ordered BaZr0.5Ti0.5O3 (Pmm2) | GGA-PBEsol | atomic volume: 13.7 Å3/atom